Within GGA-PBE, orthorhombic ordered Hf0.25Zr0.75O2 in No. 21 (under biaxial strain of +2.25% in the (001) plane, other dimensions fixed) is found to have a conduction-band effective mass of 0.70 m_0.